Simulation summary

| compound | system | theory | remark | shortest adsorbate–surface N–Rh distance [angstrom] | maximum N–Rh bond distance to the substrate [angstrom] | perpendicular height above the outermost heavy atom of the adsorbate-free substrate [angstrom] |
|---|---|---|---|---|---|---|
| adsorbate-free Rh(111) | N atom (bonded to 3 Rh of the surface) of reacted NF3 (split into N (on Rh) and 3 × F (on Rh)), adsorption density 1.01 nm⁻² | r²SCAN+rVV10 | other products may be lower | 1.87 | 1.89 | 1.1 |